Q: What does CCSD(T)//ωB97X-D3(BJ) give for the CoI2 + I⁻ channel of DEA to gaseous CoI3 (remark: not checked against measurements; some of this molecule's thresholds have a large triples correction)?
A: The 0 K thermochemical threshold energy is -2.02 eV.

Q: What does DFT-LDA give for rutile TiO2 with 1 Nd for Ti and 1 interstitial H in 8 formula units (lowest arrangement found, stress-free, space group P1, the ideal rutile cell's axes a ≤ b, single domain at 0 K and fixed strain) (remark: the same calculation in r2SCAN+rVV10 missed its lab check; the rutile cell is partly reconstructed; the cell is polar, so this may be a frozen ferroelectric's response; undoped rutile TiO2 comes out much too soft)?
A: The dielectric constant along c between fields of ±1 MV/cm is 59.6, the induced dipole moment per unit volume at 1 MV/cm along +c or −c, whichever is dielectrically stiffer is 5.12 μC/cm2, the Wst at 1 MV/cm (along c, stiffer sense) is 2.54 J/cm³, the P(1 MV/cm) − P(0) along c in the softer sense is 5.25 μC/cm2 and the stored energy density W at E = 1 MV/cm (E ∥ c, softer sense) is 2.62 J/cm³.

Task: estimate the harmonic transition-state theory on RPBE//rev-vdW-DF2 result for adsorbed H2O + adsorbed Cl → adsorbed HCl + adsorbed OH on Si-terminated NiSi2(111) (remark: a lower minimum lies just before the saddle).
Answer: log10 of the forward rate constant in s⁻¹ at 200 °C, per site at unit coverages 10.6, log10 of the forward rate constant in s⁻¹ at 300 °C, per site at unit coverages 10.8 and log10 of the forward rate constant in s⁻¹ at 400 °C, per site at unit coverages 10.9

Q: What does ωB97M-V give for the gas-phase reaction In(iPr-fmd)3 + H2O → In(OH)(iPr-fmd)2 + HiPr-fmd (iPr-fmd: N,N'-diisopropylformamidinato) (remark: not checked against measurements; the saddle lies below the separated products; the reactants first form a complex; the barrier from the reactants' complex may be much higher)?
A: The single-step enthalpy barrier at 298 K from separated reactants is -35.3 kJ/mol, the single-step Gibbs energy of the transition state relative to separated reactants at 298 K and 1 bar is 8 kJ/mol, the single-step Gibbs energy of the transition state relative to separated reactants at 500 K and 1 bar is 37 kJ/mol, the single-step Gibbs energy of the transition state relative to separated reactants at 700 K and 1 bar is 65 kJ/mol and the single-step activation entropy from isolated reactants at T = 298 K, p = 1 bar is -144 J/(mol K).

Task: estimate the ωB97M-V//ωB97X-D3(BJ) result for the gas-phase dissociative ionization e⁻ + Si(OEt) → Si⁺ + OEt + 2 e⁻ (remark: not checked against measurements; a structure keeps a stray imaginary mode).
Answer: 0 K thermochemical threshold energy 12.42 eV

Q: What does HISS give for the +2 charge state of the peroxide created when holes self-trap in amorphous 2:3:1 In-Ga-Zn oxide (located within a few Å of an O atom contributing to the VBM, whose bonds were originally 1.86 Å to Ga, 1.88 Å to Zn and 2.06 Å to In) (remark: a learned potential made the glass; not checked against measurements, and a related check on crystals missed; one site in one model; includes a lasting rearrangement of the glass)?
A: The (2+/0) defect level below the bottom of the conduction band is 2.36 eV and the (2+/0) defect level above the top of the valence band is 1.20 eV.

Q: What does r²SCAN+rVV10 give for W(CO)6 adsorbed on the clean m-ZrO2(-111) surface (molecular adsorption, coverage 0.75 nm⁻²)?
A: The Q_Bader(adsorbate), net is -0.20 e and the vacuum-level change caused by the adsorbate is 0.56 eV.

Q: What does r²SCAN+rVV10 give for an isolated slab with 5 metal-atom layers built from bulk P42/nmc HfO2 in the (101) orientation (hkl in the 3.6 × 3.6 × 5.2 Å cell setting, 3 NH3/45 Å² adsorbed on each face) (remark: not checked against measurements; it may have no barrier to the lower form; only metastable)?
A: The cation interlayer distance d_1,2, counted from the surface and averaged over the two sides of the slab is 2.945 angstrom and the cation interlayer distance d_2,3, counted from the surface and averaged over the two sides of the slab is 2.946 angstrom.

Q: What does DD-RSH-CAM give for a zirconium-on-arsenic substitution in monoclinic As2Se3 (4e site, 3-fold Se coordination, ⟨d⟩ = 2.42 Å) (remark: this charge state isn't settled)?
A: The d_min(Zr–Se), q = -2 is 2.63 angstrom and the Zr displacement from the ideal lattice site, charge state -2 is 0.71 angstrom.

Q: What does r²SCAN+SOC give for ZrTi2H4 (Fd-3m, No. 227) (geometry optimized at the r²SCAN level) (remark: its Fermi surface is small, so slight doping could change this greatly)?
A: The ρ₀λ product (constant mean free path approximation) is 260 ×10⁻¹⁶ Ω m².

Q: What does r²SCAN+rVV10 give for one Ag atom on a substrate-free 1T-PtS2 single layer with an isolated S vacancy in the upper atomic plane of S (adatom arriving from the upper side, at its relaxed position, 47-atom periodic layer)?
A: The HOMO energy relative to the vacuum level on the atom's side is -5.15 eV and the energy of the lowest unoccupied state referenced to the atom-side vacuum level is -4.86 eV.

Task: estimate the CCSD(T)//ωB97X-D3(BJ) result for the gas-phase ion-pair formation e⁻ + AlF(OH)2 → AlF(OH)⁺ + OH⁻ + e⁻ (remark: not checked against measurements).
Answer: 0 K thermochemical threshold energy 11.66 eV

Task: estimate the r²SCAN result for a Zn atom (bonded to 5 O at 1.92 to 2.33 Å) in amorphous indium zinc oxide with an atomic In:Zn ratio of 1:3 (defect-free, melt-quenched sample 3) (remark: such values missed their lab check; a learned potential made the glass).
Answer: C_Q(⁶⁷Zn) 19.1 MHz and EFG tensor asymmetry 0.69

Task: estimate the r²SCAN with semicore states result for an In atom (bonded to 6 O at 2.12 to 2.37 Å) in amorphous multicomponent oxide with In, Ga and Zn cations in a mole ratio of 3:2:1 (defect-free, melt-quenched sample 1) (remark: such values missed their lab check, which had only other elements; a learned potential made the glass).
Answer: ¹¹⁵In C_Q 311 MHz

Task: estimate the HSE06 on r²SCAN geometries result for an O atom (bonded to 1 In, 2 Ga and 1 Zn; 2.59 Å from the defect) at interstitial H (charge -1; as H on metal; nearest metals Zn at 1.6 Å, Zn at 1.7 Å, In at 3.2 Å, In at 3.2 Å and Ga at 3.3 Å) in InGaZnO4 in the amorphous phase (remark: such values missed their lab check; a learned potential made the glass; usually not the lowest form at this charge).
Answer: ¹⁷O QCC (C_Q) -1.97 MHz

Task: estimate the RPBE//rev-vdW-DF2 result for the reaction SiH3SiH2SiH2* → SiH2SiH2* + SiH3* on Si-terminated tetragonal WSi2(112) (remark: not checked against measurements).
Answer: reaction energy with each species adsorbed separately -1.00 eV